With r2SCAN with half a core hole, we obtain for an O atom (neighbours Ga at 1.88 Å (which has 4 O), In at 1.99 Å (4 O), Zn at 2.01 Å (4 O)) in InGaZnO4 (amorphous, low density, 5.24 g/cm³) (pristine structure from quench run 3, 1 eV line broadening, absolute energy scale set by the measured peak of ZnO) (remark: such values missed their lab check; a learned potential made the glass) an O K-edge absorption threshold (taken at a cross-section of 0.25 Mb) of 530.83 eV, a center of gravity of the O K-edge absorption from 528 to 548 eV of 538.91 eV, a location of the 1st of 2 maxima in the O K-edge absorption cross-section of 535.7 eV and an absorption peak position E_peak at the O K edge (peak 2 of 2) of 542.9 eV.
Calculations on an O atom (of a hydroxyl; neighbours Ga at 1.84 Å (which has 4 O), In at 2.17 Å (6 O); H at 0.997 Å; 1.0 Å from the defect) at interstitial H (charge +1; as a hydroxyl; nearest metals Zn at 2.4 Å, Ga at 2.4 Å, In at 2.7 Å, Zn at 3.1 Å and In at 3.1 Å) in amorphous In-Ga-Zn oxide (In:Ga:Zn = 1:3:2) (1 eV broadening, energy scale calibrated to ZnO's measured peak) with LAK with a full core hole on r2SCAN geometries (remark: such values missed their lab check; a learned potential made the glass) yield an O K-edge absorption threshold (taken at a cross-section of 0.25 Mb) of 533.10 eV, a center of gravity of the O K-edge absorption from 528 to 548 eV of 539.82 eV, a location of the 1st of 3 maxima in the O K-edge absorption cross-section of 535.3 eV, an absorption peak position E_peak at the O K edge (peak 2 of 3) of 539.8 eV and an O K-edge absorption peak energy (3rd of 3 peaks) of 544.6 eV.
Calculations on an O atom (neighbours Ga at 1.76 Å (which has 3 O), In at 2.08 Å (5 O), Zn at 2.11 Å (4 O); 3.23 Å from the defect) at an O vacancy (charge +2; the missing O was bonded to 2 Ga and 2 Zn; nearest metals Zn at 2.4 Å, Ga at 2.4 Å, Zn at 2.5 Å, Ga at 3.0 Å and Zn at 3.1 Å) in non-crystalline In–Ga–Zn oxide with [In]:[Ga]:[Zn] = 1:3:6 (convolved with a 1 eV broadening function, energies calibrated on the observed peak of ZnO) with r2SCAN with half a core hole (remark: such values missed their lab check; a learned potential made the glass) yield an O K-edge absorption threshold (taken at a cross-section of 0.25 Mb) of 531.03 eV, a center of gravity of the O K-edge absorption from 528 to 548 eV of 538.58 eV, a location of the 1st of 4 maxima in the O K-edge absorption cross-section of 532.6 eV, an absorption peak position E_peak at the O K edge (peak 2 of 4) of 535.2 eV, an O K-edge absorption peak energy (3rd of 4 peaks) of 540.9 eV and an O K-edge XANES peak energy (peak 4 of 4) of 544.7 eV.
With r2SCAN with a full core hole, we obtain for an O atom (neighbours In at 2.08 Å (which has 6 O), In at 2.12 Å (5 O), In at 2.13 Å (5 O)) in non-crystalline In–Ga–Zn oxide with [In]:[Ga]:[Zn] = 4:1:1 (pristine structure from quench run 3, 1 eV line broadening, absolute energy scale set by the measured peak of ZnO) (remark: such values missed their lab check; a learned potential made the glass) an O K-edge absorption threshold (taken at a cross-section of 0.25 Mb) of 531.28 eV, a center of gravity of the O K-edge absorption from 528 to 548 eV of 538.38 eV, a location of the 1st of 3 maxima in the O K-edge absorption cross-section of 532.7 eV, an absorption peak position E_peak at the O K edge (peak 2 of 3) of 539.5 eV and an O K-edge absorption peak energy (3rd of 3 peaks) of 545.7 eV.
With r2SCAN with a full core hole, we obtain for an O atom (neighbours Zn at 2.05 Å (which has 4 O), Zn at 2.05 Å (4 O), Zn at 2.13 Å (3 O), In at 2.16 Å (5 O); 1.91 Å from the defect) at an O vacancy (charge 0; the missing O was bonded to 1 In and 3 Zn; nearest metals Zn at 1.4 Å, Zn at 1.8 Å, In at 2.0 Å, Zn at 2.5 Å and Zn at 3.1 Å) in amorphous indium zinc oxide with an atomic In:Zn ratio of 1:3 (convolved with a 1 eV broadening function, energies calibrated on the observed peak of ZnO) (remark: such values missed their lab check; a learned potential made the glass; the structure isn't a minimum in HSE06) an O K-edge absorption threshold (taken at a cross-section of 0.25 Mb) of 531.05 eV, a center of gravity of the O K-edge absorption from 528 to 548 eV of 538.23 eV, a location of the 1st of 2 maxima in the O K-edge absorption cross-section of 535.1 eV and an absorption peak position E_peak at the O K edge (peak 2 of 2) of 546.2 eV.
Calculations on an O atom (neighbours Ga at 1.81 Å (which has 4 O), Zn at 1.90 Å (5 O), In at 2.23 Å (6 O); 3.4 Å from the defect) at an O vacancy (charge 0; the missing O was bonded to 2 In and 1 Ga; nearest metals In at 1.7 Å, In at 2.3 Å, Ga at 2.4 Å, Ga at 3.1 Å and Zn at 3.5 Å) in non-crystalline In–Ga–Zn oxide with [In]:[Ga]:[Zn] = 3:1:2 (convolved with a 1 eV broadening function, energies calibrated on the observed peak of ZnO) with r2SCAN with a full core hole (remark: such values missed their lab check; a learned potential made the glass; it may ionize in a larger cell) yield an O K-edge absorption threshold (taken at a cross-section of 0.25 Mb) of 531.88 eV, a center of gravity of the O K-edge absorption from 528 to 548 eV of 538.81 eV, a location of the 1st of 3 maxima in the O K-edge absorption cross-section of 535.1 eV, an absorption peak position E_peak at the O K edge (peak 2 of 3) of 538.4 eV and an O K-edge absorption peak energy (3rd of 3 peaks) of 546.6 eV.
With r2SCAN with a full core hole, we obtain for an O atom (of a hydroxyl; neighbours In at 2.20 Å (which has 5 O), In at 2.21 Å (6 O), In at 2.38 Å (6 O); H at 1.009 Å; 1.01 Å from the defect) at interstitial H (charge +1; as a hydroxyl; nearest metals In at 2.6 Å, In at 2.6 Å, In at 2.8 Å, In at 2.9 Å and In at 3.1 Å) in amorphous In-Ga-Zn oxide (In:Ga:Zn = 3:1:1) (1 eV broadening, energy scale calibrated to ZnO's measured peak) (remark: such values missed their lab check; a learned potential made the glass) an O K-edge absorption threshold (taken at a cross-section of 0.25 Mb) of 533.18 eV, a center of gravity of the O K-edge absorption from 528 to 548 eV of 539.01 eV, a location of the 1st of 2 maxima in the O K-edge absorption cross-section of 534.6 eV and an absorption peak position E_peak at the O K edge (peak 2 of 2) of 538.8 eV.
With LAK with a full core hole on r2SCAN geometries, we obtain for an O atom (neighbours Ga at 1.85 Å (which has 4 O), Ga at 1.89 Å (5 O), Ga at 2.04 Å (5 O); 2.37 Å from the defect) at an O vacancy (charge +2; the missing O was bonded to 3 Ga; nearest metals Ga at 2.1 Å, Ga at 2.1 Å, Ga at 2.3 Å, Ga at 2.7 Å and Ga at 3.1 Å) in Ga2O3 with an amorphous structure (convolved with a 1 eV broadening function, energies calibrated on the observed peak of ZnO) (remark: such values missed their lab check; a learned potential made the glass) an O K-edge absorption threshold (taken at a cross-section of 0.25 Mb) of 532.60 eV, a center of gravity of the O K-edge absorption from 528 to 548 eV of 538.67 eV, a location of the 1st of 2 maxima in the O K-edge absorption cross-section of 534.0 eV and an absorption peak position E_peak at the O K edge (peak 2 of 2) of 540.5 eV.
With r2SCAN with half a core hole, we obtain for a random O atom in non-crystalline In–Ga–Zn oxide with [In]:[Ga]:[Zn] = 1:2:1 (non-defective) (remark: such values missed their lab check; a learned potential made the glass) a photon energy at which the O K-edge absorption cross-section rises to 0.25 Mb (mean of 32 sites, 1 eV broadening, calibrated on the experimental ZnO peak) of 532.26 eV, an O K-edge XANES onset energy (minimum across 32 sites, 0.25 Mb cross-section criterion, 1 eV broadening, energy scale aligned with the measured ZnO peak) of 530.89 eV, an onset energy E_onset of the O K absorption edge at 0.25 Mb (largest of 32 site values, 1 eV broadening, calibrated against the measured ZnO peak) of 533.45 eV, a spread (1 s.d.) of the X-ray absorption onset at the oxygen K edge among 32 sites of 0.61 eV, an O K-edge absorption onset averaged over the 3 sites bonded to 2 Ga and 1 Zn (0.25 Mb threshold, 1 eV broadening, calibrated to the measured ZnO peak) of 532.76 eV and an O K-edge absorption onset averaged over the 4 sites bonded to 2 In and 1 Ga (0.25 Mb threshold, 1 eV broadening, calibrated to the measured ZnO peak) of 531.61 eV.
With LAK with a full core hole on r2SCAN geometries, we obtain for an O atom (neighbours Zn at 1.95 Å (which has 4 O), Zn at 1.97 Å (3 O), Zn at 2.00 Å (4 O), In at 2.30 Å (5 O); 1.88 Å from the defect) at an O vacancy (charge +2; the missing O was bonded to 1 In and 3 Zn; nearest metals In at 2.0 Å, Zn at 2.4 Å, Zn at 2.4 Å, Zn at 2.5 Å and Zn at 3.1 Å) in non-crystalline In–Ga–Zn oxide with [In]:[Ga]:[Zn] = 1:1:4 (convolved with a 1 eV broadening function, energies calibrated on the observed peak of ZnO) (remark: such values missed their lab check; a learned potential made the glass) an O K-edge absorption threshold (taken at a cross-section of 0.25 Mb) of 531.68 eV, a center of gravity of the O K-edge absorption from 528 to 548 eV of 538.36 eV, a location of the 1st of 4 maxima in the O K-edge absorption cross-section of 532.8 eV, an absorption peak position E_peak at the O K edge (peak 2 of 4) of 536.3 eV, an O K-edge absorption peak energy (3rd of 4 peaks) of 538.7 eV and an O K-edge XANES peak energy (peak 4 of 4) of 541.0 eV.
With r2SCAN with a full core hole, we obtain for an O atom (neighbours Zn at 1.93 Å (which has 4 O), Zn at 2.06 Å (4 O), Zn at 2.07 Å (4 O), In at 2.18 Å (5 O); 2.58 Å from the defect) at an O vacancy (charge +2; the missing O was bonded to 2 In and 2 Zn; nearest metals In at 2.2 Å, Zn at 2.3 Å, Zn at 2.4 Å, In at 2.5 Å and In at 3.4 Å) in non-crystalline In–Ga–Zn oxide with [In]:[Ga]:[Zn] = 4:2:3 (convolved with a 1 eV broadening function, energies calibrated on the observed peak of ZnO) (remark: such values missed their lab check; a learned potential made the glass) an O K-edge absorption threshold (taken at a cross-section of 0.25 Mb) of 531.63 eV, a center of gravity of the O K-edge absorption from 528 to 548 eV of 538.40 eV, a location of the 1st of 2 maxima in the O K-edge absorption cross-section of 534.5 eV and an absorption peak position E_peak at the O K edge (peak 2 of 2) of 537.0 eV.
Calculations on an O atom (of a hydroxyl; neighbours Zn at 1.98 Å (which has 5 O), In at 2.06 Å (5 O); H at 0.985 Å; 0.98 Å from the defect) at interstitial H (charge +1; as a hydroxyl; nearest metals Zn at 2.5 Å, In at 2.5 Å, In at 2.6 Å, Ga at 2.7 Å and In at 3.1 Å) in non-crystalline In–Ga–Zn oxide with [In]:[Ga]:[Zn] = 2:1:1 (convolved with a 1 eV broadening function, energies calibrated on the observed peak of ZnO) with LAK with a full core hole on r2SCAN geometries (remark: such values missed their lab check; a learned potential made the glass) yield an O K-edge absorption threshold (taken at a cross-section of 0.25 Mb) of 532.95 eV, a center of gravity of the O K-edge absorption from 528 to 548 eV of 539.59 eV and an energy of the sole O K-edge XANES peak of 538.3 eV.